DFT results

Within LAK on r2SCAN geometries, an In atom (bonded to 5 O and 1 H; to 5 O without the defect; 2.08 Å from the defect) at an O vacancy holding one H (charge +1; as H on metal; the missing O was bonded to 4 In; nearest metals In at 2.1 Å, In at 2.2 Å, In at 2.2 Å, In at 2.4 Å and Zn at 3.5 Å) in amorphous oxide of In and Zn in the atomic ratio 1:1 (remark: such values missed their lab check, which had only other elements; a learned potential made the glass) is found to have a quadrupole coupling constant C_Q of ¹¹⁵In of -272 MHz.

Within r2SCAN ΔSCF on r2SCAN+rVV10 geometries, an Al atom (bonded to 3 C, and to O of the surface) of intact adsorbed AlEt3 on Si(100)-(2×1), with one OH and one H on each dimer, and every OH on the same side of the row (coverage 0.85 per nm²) (remark: its lab check passed, but had no case like this; its calibration, in a metal, may not carry over) is found to have an Al 2p3/2 binding energy (referenced to the vacuum level of the adsorbate-free surface, calibrated to one measured line) of 76.51 eV.